Calculated properties

With r2SCAN, we obtain for BiCa₅Si₂ (#69) an average DOS within approximately ±0.4 eV of the Fermi level of 0.293 states/eV per atom.